First-principles data

Crystal & Case & Functional & Remark & Result \\
\hline
SiHCl$_{3}$/C54-TiSi$_{2}$(111) (Si termination, N(CH$_{3}$)$_{2}$ precoverage 3.7 nm⁻²) & in-plane cell area 1.36 nm² & optB88-vdW//rev-vdW-DF2 & the same calculation in rev-vdW-DF2 missed its lab check on clean surfaces & energy of adsorption (negative = exothermic) -0.53 eV \\
SiCl$_{4}$* on NiSi$_{2}$(111) (Si-terminated) with 5.2 Cl per nm² pre-adsorbed & in-plane cell area 1.15 nm² & optB88-vdW//rev-vdW-DF2 & the same calculation in rev-vdW-DF2 missed its lab check on clean surfaces & energy of adsorption (negative = exothermic) -0.71 eV; adsorption energy difference from the bare surface (positive if weaker) -0.19 eV \\
CH$_{3}$CH(CH$_{3}$)OH adsorbed on the (0001) face of ruthenium after preadsorption of 1.9 C5H4CH3 groups per nm² & in-plane cell area 1.59 nm² & optB88-vdW//rev-vdW-DF2 & the same calculation in rev-vdW-DF2 missed its lab check on clean surfaces & energy of adsorption (negative = exothermic) -0.91 eV \\
SiH3N(CH3)2 adsorbed on Co/Si-terminated CoSi(100) precovered with 0.6 iPr-dad per nm² & 1.56 nm² cell, iPr-dad: 1,4-diisopropyl-1,4-diazabutadiene & optB88-vdW//rev-vdW-DF2 & the same calculation in rev-vdW-DF2 missed its lab check on clean surfaces; it may split as it lands & energy of adsorption (negative = exothermic) -1.95 eV \\
PH$_{3}$ adsorbed on a bare amorphous HfO$_{2}$ slab & associative (non-dissociative) adsorption at 0.84 nm⁻² & r2SCAN+rVV10 & not checked against measurements; one small patch, and a learned potential made the glass & adsorption energy, defined as E(adsorbate/surface) − E(surface) − E(free adsorbate) -1.11 eV \\
CH$_{3}$F* on Si-terminated Mo$_{5}$Si$_{3}$(110) & - & optB88-vdW//rev-vdW-DF2 & the same calculation in rev-vdW-DF2 missed its lab check & energy of adsorption (negative = exothermic) -0.27 eV; formation energy E$_{f}$ with respect to gaseous CH$_{4}$, HF and H$_{2}$ 0.81 eV \\
CO on the bare InAs(110) surface & associative (non-dissociative) adsorption at 0.64 nm⁻² & ωB97M-V//r2SCAN+rVV10 & the same calculation in r2SCAN+rVV10 missed its lab check & adsorption energy, defined as E(adsorbate/surface) − E(surface) − E(free adsorbate) -0.32 eV \\
chd adsorbed on Mo(110) precovered with 2.3 acac per nm² & 1.75 nm² cell, acac: acetylacetonate, chd: 1,3-cyclohexadiene & r2SCAN+rVV10//rev-vdW-DF2 & the same calculation in rev-vdW-DF2 missed its lab check on clean surfaces; the layer has a lower arrangement that the search missed & energy of adsorption (negative = exothermic) -1.95 eV \\